Task: estimate the PBEsol result for Na₂IrF₆ [P3̄1m].
Answer: calculated E_gap 0.00 eV